Calculated properties

[r2SCAN+rVV10] initially bare m-HfO2(-111) after adsorption of 1.5 HBr/nm², surface unit cell of 1.31 nm² (remark: from a provisional projection): mean ICOHP of the intact back bonds to Hf before the modification (surface O bonded to 1 H of the added atoms) = -7.00 eV, mean ICOHP of the intact back bonds to Hf after the modification (surface O bonded to 1 H of the added atoms) = -4.32 eV